Calculated properties

1. trigonal Sb7AlN4P4 (P3m1, No. 156): LDA (remark: doubtful: it includes the strain energy of another functional's geometry) formation energy 0.26 eV per atom
2. tetragonal Hf2TaRu (P4/mmm, No. 123): r²SCAN bulk modulus 171 GPa
3. tetragonal V7Ru (I4/mmm, No. 139): GGA-PBEsol bulk modulus 220 GPa
4. monoclinic Ti10PdPt (C2/m, No. 12): r²SCAN density of states within about 0.4 eV of the Fermi level 1.284 states/eV per atom, shear modulus (Hill average) 42.64 GPa, Young's modulus (Hill average) 115.7 GPa, Poisson's ratio (Hill average) 0.357, longitudinal speed of sound in a polycrystal 5.396 km/s, transverse speed of sound in a polycrystal 2.547 km/s
5. tetragonal MnFeSe2 (P-4m2, No. 115): r2SCAN+D3(BJ) volume 18.5 Å³ per atom
6. orthorhombic SrFeRhAs2 (F222, No. 22), F222-ordered: r²SCAN volume 19.1 Å³ per atom
7. zinc-blende BeSe (F-43m, No. 216): r²SCAN calculated band gap 3.13 eV; vs lab value: band gap = 4.2 eV
8. orthorhombic NiGe2 (Cmce, No. 64), shear strain of +0.75% between the [100] and [010] directions: r²SCAN mean distance to the nearest neighbour 2.480 Å, shortest distance from Ge to its first shell of neighbours 2.476 Å, longest distance from Ge to its first shell of neighbours 3.062 Å
9. orthorhombic MgCd3S3Se (Pmmm, No. 47): WC density of states within about 0.4 eV of the Fermi level 0.177 states/eV per atom
10. tetragonal Ba4As2O (I4mm, No. 107): r²SCAN volume 33.0 Å³ per atom
11. Pu (Fm-3m): vdW-DF-cx (remark: not the ground state) calculated band gap 0.00 eV; vs lab value: Pu (γ, orthorhombic, Fddd): band gap = 0 eV (metallic, no gap)
12. BaYAg4 (F-43m), on the lattice of BaYPt4: r²SCAN mean distance to the nearest neighbour 2.910 Å, mean distance from the Ag site to its 6 nearest neighbours 2.764 Å
13. rhombohedral Cr4TiC5 (R-3m, No. 166): r2SCAN+rVV10 calculated band gap 0.00 eV
14. tetragonal Nb2Pt3 (I4/mmm, No. 139): SCAN density of states within about 0.2 eV of the Fermi level 0.483 states/eV per atom
15. orthorhombic In2GaAlN4 (Imm2, No. 44): r²SCAN electron effective mass 0.15 electron masses
16. hexagonal Mg2WMoN4 (P-6m2, No. 187): AM05 volume 9.7 Å³ per atom
17. tetragonal UCu2Ge2 (I4/mmm, No. 139): r²SCAN volume 17.1 Å³ per atom
18. tetragonal FeGa4Al (I4/mcm, No. 140), uniaxial [110] strain of +3%, laterally clamped: PBEsol+DMFT calculated band gap 0.00 eV
19. AgPbOBr (P4/nmm): mBEEF (remark: doubtful: it includes the strain energy of another functional's geometry) formation energy -0.80 eV per atom
20. tetragonal AgCu2PS4 (I-42m, No. 121): GGA-PBEsol elastic constant C33 99.25 GPa, elastic constant C44 32.09 GPa, Poisson's ratio (Hill average) 0.359, longitudinal speed of sound in a polycrystal 5.133 km/s, transverse speed of sound in a polycrystal 2.407 km/s, elastic Debye temperature 308.2 K
21. trigonal Nb10Sn7 (P-31m, No. 162), using the Nb10Pb7 cell parameters: r²SCAN density of states within about 0.4 eV of the Fermi level 0.584 states/eV per atom, shear modulus (Hill average) 46.51 GPa, Young's modulus (Hill average) 118.8 GPa, elastic constant C11 176.4 GPa, elastic constant C12 80.04 GPa, elastic constant C13 57.04 GPa
22. CaZnSi (P63/mmc), -0.75% biaxial strain in the (0001) plane: HSE06 density of states within about 0.2 eV of the Fermi level 0.113 states/eV per atom
23. cubic ZnNbF6 (Fm-3m, No. 225), (001) biaxial strain, ε = -0.5%: GGA-PBEsol (remark: doubtful: the average over energy may be far from the value at the Fermi level itself, and can even change the other way) density of states within about 0.2 eV of the Fermi level 1.814 states/eV per atom
24. monoclinic Ni7Cu3 (C2/m, No. 12): MACE-MPA-0 (machine-learned potential) formation energy 0.04 eV per atom
25. orthorhombic Pb2ZrSnO6 (Pmm2, No. 25), (001) biaxial strain, ε = +2%: WC electron effective mass 0.35 electron masses
26. L12 ZrPt3 (Pm-3m, No. 221): r²SCAN (remark: doubtful) mean Fermi velocity 3.890 10⁵ m/s
27. cubic Pd7Ge (Fm-3m, No. 225), (001) biaxial strain, ε = -1.2%: GFN1-xTB (tight binding) volume 15.3 Å³ per atom
28. monoclinic SrCa4O5 (C2/m, No. 12): MACE-MPA-0 (machine-learned potential) volume 14.8 Å³ per atom
29. monoclinic Hf2ZrVMn2Si4 (Cm, No. 8), uniaxial [010] strain of +2.4%: r²SCAN lattice constant a 9.473 Å, lattice constant b 4.002 Å, lattice constant c 9.218 Å, density 7.814 g/cm³, mean distance to the nearest neighbour 2.439 Å, shortest distance from Mn to its first shell of neighbours 2.236 Å
30. tetragonal CuPN2 (I-42d, No. 122): LDA onset of strong absorption (10 per μm) 3.183 eV, reflectance at 589 nm 22.57 %, refractive index at 589 nm 2.810, extinction coefficient at 589 nm 0.003, refractive index at 193 nm 2.232, extinction coefficient at 193 nm 0.989
31. Mn4Ru8SbAs3 (Pm-3m): GGA-PBEsol lattice constant a 6.012 Å, density 10.51 g/cm³, mean distance to the nearest neighbour 2.573 Å, shortest distance from Ru to its first shell of neighbours 2.543 Å, longest distance from Ru to its first shell of neighbours 3.075 Å
32. wurtzite AlN, shear strain of +3.38% between the [11-20] and [1-100] directions: HLE17 calculated band gap 4.86 eV; vs lab value: unstrained AlN (wurtzite, P63mc): band gap = 6.3 eV (298 K)